We ran r²SCAN+rVV10 on wurtzite ZnSe, 180° domain wall, (10-10) wall plane (the zigzag inversion boundary IDB*) (remark: this method missed its lab check) and found that its expansion perpendicular to the domain wall is 8 pm.
We ran r²SCAN+rVV10 on wurtzite GaN, 180° domain wall, (11-20) wall plane (the armchair inversion boundary, at -1% biaxial strain across the polar axis) (remark: this method missed its lab check) and found that its expansion perpendicular to the domain wall is 5 pm.
When wurtzite GaP, 180° domain wall, (21-30) wall plane (an IDB* with a kink every 2½ cells, whose step moves those kinks, at +3% biaxial strain across the polar axis) is calculated with r²SCAN+rVV10 (remark: this method missed its lab check), the expansion perpendicular to the domain wall is 10 pm.
When the 180° domain wall on (10-10) in wurtzite BeO (the zigzag inversion boundary IDB*, at +4% biaxial strain across the polar axis) is calculated with r²SCAN+rVV10 (remark: this method missed its lab check), the expansion perpendicular to the domain wall is 3 pm.
When the 180° domain wall on (10-10) in wurtzite CuI (the zigzag inversion boundary IDB*, at -3% biaxial strain across the polar axis) is calculated with r²SCAN+rVV10 (remark: this method missed its lab check), the expansion perpendicular to the domain wall is -27 pm.
We ran r²SCAN+rVV10 on wurtzite ZnO, 180° domain wall, (21-30) wall plane (an IDB* with a kink every 2½ cells, whose step moves those kinks, at +2% biaxial strain across the polar axis) (remark: this method missed its lab check) and found that its expansion perpendicular to the domain wall is 6 pm.
We ran r²SCAN+rVV10 on wurtzite MgS, 180° domain wall, (31-40) wall plane (an IDB* with a kink every 3½ cells, whose step moves those kinks) (remark: this method missed its lab check) and found that its expansion perpendicular to the domain wall is 8 pm.
We ran r²SCAN+rVV10 on wurtzite BN, 180° domain wall, (11-20) wall plane (the armchair inversion boundary) (remark: this method missed its lab check) and found that its expansion perpendicular to the domain wall is 3 pm.
We ran r²SCAN+rVV10 on the 180° domain wall on (10-10) in wurtzite LiI (the zigzag inversion boundary IDB*, at -3% biaxial strain across the polar axis) (remark: this method missed its lab check) and found that its expansion perpendicular to the domain wall is 5 pm.
We ran r²SCAN+rVV10 on wurtzite AlN, 180° domain wall, (31-40) wall plane (an IDB* with a kink every 3½ cells, whose step moves those kinks, at -2% biaxial strain across the polar axis) (remark: this method missed its lab check) and found that its expansion perpendicular to the domain wall is 3 pm.
When wurtzite InN, 180° domain wall, (31-40) wall plane (an IDB* with a kink every 3½ cells, whose step moves those kinks, at +2% biaxial strain across the polar axis) is calculated with r²SCAN+rVV10 (remark: this method missed its lab check; one structure has almost no gap), the expansion perpendicular to the domain wall is 7 pm.
When wurtzite ZnS, 180° domain wall, (31-40) wall plane (an IDB* with a kink every 3½ cells, whose step moves those kinks) is calculated with r²SCAN+rVV10 (remark: this method missed its lab check), the expansion perpendicular to the domain wall is 9 pm.
When wurtzite SiC, 180° domain wall, (31-40) wall plane (an IDB* with a kink every 3½ cells, whose step moves those kinks, at +4% biaxial strain across the polar axis) is calculated with r²SCAN+rVV10 (remark: this method missed its lab check), the expansion perpendicular to the domain wall is 4 pm.
We ran r²SCAN+rVV10 on wurtzite CdSe, 180° domain wall, (10-10) wall plane (the zigzag inversion boundary IDB*, at +3% biaxial strain across the polar axis) (remark: this method missed its lab check) and found that its expansion perpendicular to the domain wall is 10 pm.
When wurtzite AgI, 180° domain wall, (10-10) wall plane (the zigzag inversion boundary IDB*) is calculated with r²SCAN+rVV10 (remark: this method missed its lab check), the expansion perpendicular to the domain wall is -51 pm.